First-principles data

cubic HfCo4Ag intermetallic [F-43m], neutral N_i, 24-atom supercell | HSE06 | near-Fermi-level density of states (DOS, window half-width ≈ 0.4 eV) 0.335 states/eV per atom | spin polarization near the Fermi level -0.29 % | total spin magnetic moment of the cell 27.06 μ_B | maximum spin magnetic moment on a single atom 2.089 μ_B
ZrRuSb [F-43m], (110) surface, 11.1 Å film | r2SCAN+SOC | work function 3.86 eV
hexagonal MoS2Te2W [P-6m2] | HSE06 | calculated occupied-unoccupied gap 0.122 eV
tetragonal Ti5VAu2 intermetallic [P-4m2], neutral Au_V, 32-atom supercell | PBEsol | near-Fermi-level density of states (DOS, window half-width ≈ 0.4 eV) 1.015 states/eV per atom
GdYCuO4 [Cmcm] | PBEsol+DMFT | largest lasting magnetic moment of any d shell in the paramagnetic regime 0.213 μ_B | max. d-shell μ_inst 0.791 μ_B | mass enhancement factor 1.964
monoclinic S7SeTaW3 [Cm] | LDA | near-Fermi-level density of states (DOS, window half-width ≈ 0.4 eV) 0.268 states/eV per atom
monoclinic Ge2Se8SiSn [P2], In_Ge (site 2 of 2), 1 of 8 replaced | HSE06 (remark: doubtful: the k-mesh, or the interpolation on it, may be too coarse) | calculated largest gap near EF 2.211 eV
Mg4In2AsPN8 [Pm] | PET-OMat-S (machine-learned potential) | volume per atom 12.7 A^3/atom
Ag2AlGaS4 [C2/m] | PBEsol | volume per atom 19.6 A^3/atom
TaW3S5Se3 [P3m1], Sb substituting for W (site 1 of 3), 1 in 9 | r2SCAN+D3(BJ) | energy of substitution 4.65 eV
hexagonal UReB3 (uranium rhenium boride) [P63/mmc], La_U, 1 of 6 replaced | PBEsol | energy of substitution 1.48 eV
CdSnS2 [P4/mmm], Ga substituting for Sn, 1 in 8 | r2SCAN+rVV10 | energy of substitution -0.05 eV
AuAg4In [C2/m] | PBEsol (remark: without LO-TO splitting) | highest-frequency Γ mode without LO–TO splitting 162 1/cm
tetragonal Ru2CoAl2 intermetallic [I4/mmm] | PBEsol | net spin moment 0.53 μB/atom
monoclinic AlIn7P2Sb6 [Pm], Hf_In (site 3 of 7), 1 of 14 replaced | r2SCAN | lattice parameter along the a axis 8.960 Å | length of lattice vector b 4.515 Å | length of lattice vector c 12.66 Å | average of the 4 shortest interatomic distances from the doping site 2.736 Å | ΔV/V (per-atom volumes) 0.223 %
orthorhombic La2WN4 (lanthanum tungsten nitride) [Fddd], (0 1 0) surface, 13.3 Å slab | HSE06 | calculated energy gap 2.09 eV
monoclinic Pb2SrCaTe4 (lead strontium calcium telluride) [P2/m] | TM | direction-averaged hole mass mh (harmonic mean) 0.324 m_e
rhombohedral FrRuF6 (francium ruthenium fluoride) [R-3m], (11-20) surface, 4.1 Å slab | HISS | maximum spin magnetic moment on a single atom 1.979 μ_B
orthorhombic BiIO2Ra [Cmcm], Se_I, 1 of 8 replaced | r2SCAN | total spin magnetic moment of the cell 1 μ_B
cubic ScNiCuSn intermetallic [F-43m] | PBEsol | near-Fermi-level density of states (DOS, window half-width ≈ 0.4 eV) 0.416 states/eV per atom
Au2AgZn [P4/mmm], (110) surface, 8.3 Å film | PBEsol | work function 4.71 eV
Zr2MnRh intermetallic, (110) slab, approximately 11 Å thick | optB88-vdW | net spin moment 0.20 μB/atom
hexagonal BaCuSn intermetallic [P-6m2], Co_Cu, 1 of 8 replaced | PBEsol | lattice parameter along the a axis 4.450 Å | length of lattice vector c 5.035 Å | average of the 3 shortest interatomic distances from the doping site 2.502 Å | ΔV/V (per-atom volumes) -0.493 %
HfTiMoCu [P4mm], neutral Mo-on-Hf antisite, 32-atom cell | optPBE-vdW | near-Fermi-level density of states (DOS, window half-width ≈ 0.4 eV) 0.925 states/eV per atom